Calculations on Nd2CuTiO6 [P-1] with DFT-r2SCAN (remark: 4f levels left out) yield a computed E_gap of 1.13 eV.
Calculations on Ba2CuZrN3 [Cmce] with DFT-r2SCAN yield a computed E_gap of 0.36 eV.